Calculated properties

HfTiPtSe6 (space group P3m1) / PET-OMat-S (machine-learned potential) (remark: doubtful: it includes the strain energy of another functional's geometry) / energy of formation -0.93 eV per atom
Mg2AuGaSe4 (space group I-42m), under 6 GPa pressure / DFT-HSE06 / volume 23.3 Å³ per atom
CuSc4C2S (space group P-6m2) / PET-OMat-S (machine-learned potential) / volume 15.7 Å³ per atom
WHfTaC3 (space group Imm2) / r2SCAN+SOC / energy of formation -0.57 eV per atom